| crystal | case | theory | remark | result |
|---|---|---|---|---|
| α-cristobalite SiO2(101) with 4.9 single silanols per nm² | etch step (*O)SiF3 + HBr(g) → *OH + SiBrF3(g) (HBr breaking the last Si-O back bond; once the site has reacted with 2 HF), 1.63 nm² cell | rev-vdW-DF2//r2SCAN+rVV10 | not checked against measurements | reaction energy (from the separated reactants to the separated products) 0.37 eV; reaction energy (from the separated reactants to the adsorbed products, before desorption) 0.02 eV; desorption energy of the gaseous product 0.34 eV |
| the reaction MoOCl* → MoCl* + O* on Si-terminated tetragonal MoSi2(112) | - | optB88-vdW//rev-vdW-DF2 | this method puts whole depositions too far uphill | reaction energy (each species adsorbed separately) -0.08 eV |
| Si(111), with one H on each top Si atom | etch step (*Si)2SiCl2 + Cl(g) → (*Si)SiCl3 + *Si• (Cl• breaking the Si-Si back bond; once the site has reacted with 1 HCl), 1.15 nm² cell | HSE06-D3(BJ)//r2SCAN+rVV10 with a ωB97M-V cluster correction | not checked against measurements; the path was followed in a higher electronic state; without the halogen atom's spin-orbit coupling | reaction energy (from the separated reactants to the product) -1.70 eV |
| hydroxylated monoclinic ZrO2(-111), with 4.5 bridging OH per nm² | reaction O-H* + MoCl5 → O-MoCl4* + HCl, 1.33 nm² cell | optB88-vdW//r2SCAN+rVV10 | not checked against measurements | reaction energy (from the separated reactants to the adsorbed products) -3.06 eV; reaction energy (from the separated reactants to the separated products) -2.45 eV; desorption energy of the gaseous product 0.61 eV |
| H-passivated Si(001)-(2×1) with +3.0% biaxial in-plane strain | reaction C (second layer) + Si (top layer) → C (top layer) + Si (second layer) (direct exchange between the top two layers; the two bonded atoms swap places directly, with no adatom or vacancy to help), 2.51 nm² surface cell | HSE06-D3(BJ)//r2SCAN+rVV10 | not checked against measurements | reaction energy -0.72 eV |
| elementary step CH2CO* + * → CH2C* + O* on Ir(211) | - | r2SCAN+rVV10//rev-vdW-DF2 | not checked against measurements | reaction energy (each species adsorbed separately) -0.65 eV |
| the reaction CH2CHCHCH2O* + O* → CH2CHCCH2O* + OH* on Ru(10-11) | - | rev-vdW-DF2 | not checked against measurements | reaction energy (each species adsorbed separately) 0.12 eV |
| bond-breaking step that turns adsorbed NH2 into adsorbed NH plus hydrogen adatom on Al/Co-terminated CoAl(110) | - | rev-vdW-DF2 | not checked against measurements | reaction energy (each species adsorbed separately) -0.62 eV |